Within r2SCAN, BaTlO₆I (space group P312, No. 149) is found to have a formation energy per atom of -1.2 eV per atom. Within PBEsol, TiMoCu₆ (space group P4/mmm, No. 123) is found to have a formation energy per atom of 0.2 eV per atom. SrCa₂Tl₂As₄ (space group C2/m, No. 12) was studied in HSE06, where its formation energy per atom equals -0.7 eV per atom. Within r2SCAN+D3(BJ)-ATM, Sr₂ZnO₂Cl₂ (space group C2/m, No. 12) is found to have a formation energy per atom of -2.6 eV per atom.